Calculated properties

V4GaSiC2 (space group P-6m2) was studied in DFT-PBEsol, where its enthalpy of formation equals -0.6 eV per atom.
Within DFT-PBEsol, Nb3C (space group Cmcm) is found to have an electrical resistivity at 300 K of 26 μΩ cm.
KDyTe2 (space group R-3m) was studied in DFT-PBEsol, where its aggregate compressional wave velocity VP equals 2.986 km/s, its transverse wave speed cT in a polycrystalline solid equals 1.682 km/s and its θD from elastic constants equals 171.3 K.
YZn2Ge (space group P4/mmm) was studied in hybrid DFT (HSE06), where its lowest zone-center optical phonon frequency (negative if imaginary) equals 66.07 cm-1.